InGaAl2SiO8 (Cm) by DFT-PBE -> hole effective mass m_h* harmonically averaged over directions 2.945 m_0, excess enthalpy over a mechanical mixture of C2/m Ga2Al2SiO8 and C2/m In2Al2SiO8 15.54 meV per atom